the gas-phase reaction LaCp2H → LaCp2 + H
functional: PBE0-D3(BJ)
remark: not checked against measurements
bond dissociation enthalpy at 298 K: 274.4 kJ/mol
reaction entropy at 298 K and 1 bar: 95 J/(mol K)

gas-phase reaction SnMe3(NEtMe) → SnMe2(NEtMe) + Me
functional: PBE0-D3(BJ)
bond dissociation enthalpy at 298 K: 265.6 kJ/mol
reaction entropy at 298 K and 1 bar: 161 J/(mol K)

the gas-phase reaction Ru(dmbd)(CO)3 → Ru(CO)3 + dmbd, dmbd: 2,3-dimethylbutadiene
functional: PBE0-D3(BJ)
remark: not checked against measurements
bond dissociation enthalpy at 298 K: 277.6 kJ/mol
reaction entropy at 298 K and 1 bar: 202 J/(mol K)

gas-phase reaction Mg(guan)2 → Mg(guan) + guan, guan: N,N'-diisopropyl-2-dimethylamidoguanidinato
functional: ωB97M-V//PBE0-D3(BJ)
remark: not checked against measurements
bond dissociation enthalpy at 298 K: 451.0 kJ/mol
Gibbs energy of reaction at 298 K and 1 bar: 385 kJ/mol
Gibbs energy of reaction at 500 K and 1 bar: 338 kJ/mol
Gibbs energy of reaction at 700 K and 1 bar: 290 kJ/mol

gas-phase reaction HfMe(OMe)3 → Hf(OMe)3 + Me
functional: r2SCAN-D4//PBE0-D3(BJ)
remark: not checked against measurements
bond dissociation enthalpy at 298 K: 299.0 kJ/mol

gas-phase reaction ZrBr3 → ZrBr2 + Br
functional: CCSD(T)//PBE0-D3(BJ)
remark: not checked against measurements; a ground state's spin is unsure
bond dissociation enthalpy at 298 K: 445.3 kJ/mol

the gas-phase reaction GeCl3(NEtMe) → GeCl2(NEtMe) + Cl
functional: r2SCAN-D4//PBE0-D3(BJ)
bond dissociation enthalpy at 298 K: 350.2 kJ/mol

gas-phase reaction LaCp3(OH2) → LaCp3 + H2O
functional: ωB97M(2)//PBE0-D3(BJ)
remark: not checked against measurements
bond dissociation enthalpy at 298 K: 55.7 kJ/mol